Task: estimate the PBEsol result for YAgSSe in P21.
Answer: cell parameter a 4.175 Å, b 6.525 Å and lattice constant c 6.524 Å

Task: estimate the r2SCAN result for a zinc-for-cobalt substitution (Zn_Co) in Co8PdS8 in I4/mmm, #139 (1 in 16).
Answer: cell parameter a 7.047 Å, lattice constant c 9.965 Å, mean distance between the dopant and its 4 nearest neighbours 2.318 Å and change in cell volume per atom 1.962 %

Task: estimate the r2SCAN result for a nickel-for-zinc substitution (Ni_Zn) in Sr3ZnN in R-3m, #166 (1 in 7).
Answer: cell parameter a 7.381 Å, lattice constant c 9.044 Å, mean distance between the dopant and its 12 nearest neighbours 3.648 Å and change in cell volume per atom -0.880 %

Task: estimate the r2SCAN result for a gallium-for-cadmium substitution (Ga_Cd) in ordered Cd0.125Zn0.875O in P3m1, #156 (1 in 4).
Answer: cell parameter a 3.266 Å, lattice constant c 21.12 Å, mean distance between the dopant and its 4 nearest neighbours 1.867 Å and change in cell volume per atom -0.806 %

Task: estimate the HSE06 result for FrLuSe2 in R-3m.
Answer: cell parameter a 4.197 Å, lattice constant c 25.40 Å, theoretical density 7.149 g/cc, mean nearest-neighbour (NN) spacing 3.054 Å and shortest nearest-neighbor distance 2.858 Å

Q: What does PBEsol give for IrCoCuSi in F-43m?
A: The cell parameter a is 5.712 Å.

Q: What does r2SCAN give for Zr4RhCo in I422, #97?
A: The cell parameter a is 6.408 Å and the lattice constant c is 5.601 Å.

Task: estimate the r2SCAN result for Ta4VC5 in I4/mmm, #139.
Answer: cell parameter a 3.126 Å and lattice constant c 22.04 Å